Computed values

Ag2CuCl6 [P21/c] by r2SCAN+U+rVV10 → formation enthalpy -0.58 eV/atom
SbAs3 [Pmmn] by r2SCAN → principal EFG component V_zz at the Sb site -8.32 ×10²¹ V/m², Sb quadrupolar asymmetry parameter η_Q 0.13, modulus of the antimony nuclear quadrupole coupling e²Qq/h 109 MHz, Sb NQR frequency ν_NQR (highest line) 32.7 MHz